Calculated properties

- ZrHf<sub>2</sub>C<sub>3</sub> (space group Immm): PET-OMAD-S (machine-learned potential) energy of formation -0.98 eV/atom
- Cu<sub>2</sub>EuGeSe<sub>4</sub> (space group P3<sub>1</sub>21): PBE+U largest spin moment on one atom 6.740 μB
- SnGe<sub>3</sub> (space group P-4m2), (100) plane strained biaxially by -1%: PET-OMAD-S (machine-learned potential) lowest optical phonon at the zone centre (negative if imaginary) 52.98 cm⁻¹
- BAlAsSb (space group P3m1): DFT (LDA) (remark: without LO-TO splitting) top optical phonon 558 cm-1
- AlGaBi<sub>4</sub>Sb<sub>6</sub> (space group Pm): revTPSS density of states within about 0.4 eV of the Fermi level 0.310 states/eV per atom
- HgZnS2 (space group P3m1): PBE+D3(BJ) computed smallest direct gap 0.595 eV
- cubic TiPbO<sub>3</sub>: DFT-PBEsol hole mass (harmonic mean over directions) 0.414 m_e
- Cr<sub>3</sub>NiO<sub>7</sub> (space group R-3): DFT (r2SCAN) largest spin moment on one atom 2.280 μB
- Sn<sub>4</sub>Cu<sub>3</sub>Au (space group C2/m): DFT-PBEsol density of states within about 0.2 eV of the Fermi level 0.316 states/eV per atom
- WTiO<sub>5</sub> (space group Pm), at p = 2.5 GPa: DFT (r2SCAN) lattice constant a 6.120 Å, lattice constant b 3.697 Å, lattice constant c 7.284 Å, density 6.287 g/cm³, mean distance to the nearest neighbour 1.855 Å, shortest distance from Ti to its first shell of neighbours 1.854 Å
- TaMoS2Te2 (space group P3m1), +0.8% biaxial strain in the (0001) plane: RPBE density of states within about 0.2 eV of the Fermi level 0.571 states/eV per atom
- BaK<sub>2</sub>Si<sub>4</sub> (space group Ima2): DFT-PBE lattice constant a 10.03 Å, lattice constant b 19.20 Å, lattice constant c 8.975 Å, density 2.520 g/cm³, mean distance to the nearest neighbour 2.805 Å, shortest distance from Si to its first shell of neighbours 2.405 Å
- Fe3Ni2 (space group C2/m): WC computed band gap 0.00 eV
- thortveitite-type Mn<sub>2</sub>P<sub>2</sub>O<sub>7</sub> (space group C2/m), (100) plane strained biaxially by +0.5%: DFT (LDA) longest distance from Mn to its first shell of neighbours 2.259 Å, strain normal to the (100) plane -0.408 %
- ScMgSe<sub>2</sub>I (space group P2/m): DFT-PBEsol mean distance from the Sc site to its 4 nearest neighbours 2.630 Å
- B27 TiSi: AM05 density of states within about 0.2 eV of the Fermi level 0.295 states/eV per atom
- HfCoAs (space group Pnma): DFT-PBE volume 14.9 Å³/atom
- SiGe7 (space group Cm): DFT (r2SCAN) computed band gap 0.19 eV
- Ga<sub>3</sub>PAsSb (space group P3m1), (0001) plane strained biaxially by +0.75%: DFT-PBEsol strain normal to the (0001) plane -0.349 %
- rock-salt GaN, (001) plane strained biaxially by -3%: PW91 computed smallest direct gap 2.403 eV; vs experimental value: unstrained GaN (2H, P63mc): band gap 3.5 eV (2 K, gap at Gamma)
- MnCdS<sub>2</sub> (space group Cm): DFT-PBEsol lattice constant a 6.824 Å, lattice constant b 4.009 Å, lattice constant c 6.534 Å, density 4.301 g/cm³, mean distance to the nearest neighbour 2.392 Å, β of the conventional cell 90.73 °
- TiTa<sub>5</sub>C<sub>6</sub> (space group Cmmm), uniaxially strained by -0.75% along [100]: PET-MAD-S 1.6 (machine-learned potential) energy relative to the unstrained cell 1.163 meV/atom, uniaxial stress, positive in tension -4.618 GPa
- Ni<sub>5</sub>Pt<sub>2</sub>Fe<sub>3</sub> (space group C2/m), (001) plane strained biaxially by +3%: DFT-PBE lattice constant a 8.787 Å, lattice constant b 2.712 Å, lattice constant c 10.68 Å, density 11.25 g/cm³, mean distance to the nearest neighbour 2.518 Å, shortest distance from Fe to its first shell of neighbours 2.435 Å
- AuGaAl2Sb4 (space group Cm): DFT-PBEsol density of states within about 0.2 eV of the Fermi level 0.392 states/eV per atom